Computed values

[DFT-LDA] manganese diphosphide (MnP2) (P6/mmm) (remark: not the ground state; doubtful: it relaxed to a cell whose proportions differ from the given one's by over 8%): near-Fermi-level density of states (DOS, window half-width ≈ 0.4 eV) = 0.970 states/eV per atom, max. atomic spin moment m_s = 2.253 μB